According to DFT-HSE06, PdTlSe2 (R-3m) has a V/N of 29.7 Å^3/atom. According to r2SCAN+U, Ti3K2O7 (P21/m) has a V/N of 13.4 Å^3/atom. According to DFT-r2SCAN, ZrHfC (R-3m) has a V/N of 16.4 Å^3/atom. At the r2SCAN+U level, Ba2MoO4 (Immm) shows a V/N of 15.8 Å^3/atom. According to DFT-PBEsol, scandium monocarbide (Immm) has a V/N of 12.5 Å^3/atom. According to r2SCAN+U, PdCu3O3 (C2/c) has a V/N of 12.5 Å^3/atom. At the r2SCAN+rVV10 level, CaRbI3 (Pnma) shows a V/N of 40.8 Å^3/atom. At the r2SCAN+rVV10 level, TaCsS3 (P63/mmc) shows a V/N of 27.0 Å^3/atom. At the DFT-r2SCAN level, Hf4Sc12N15 (Im-3m) shows a V/N of 11.8 Å^3/atom. At the DFT-r2SCAN level, Y2NiB3 (Pmmm) shows a V/N of 13.4 Å^3/atom. According to HSE06+D3, AuCdCuSiTe4 (I-4) has a V/N of 27.9 Å^3/atom. At the DFT-r2SCAN level, Be4HgI10 (C2/m) shows a V/N of 39.4 Å^3/atom.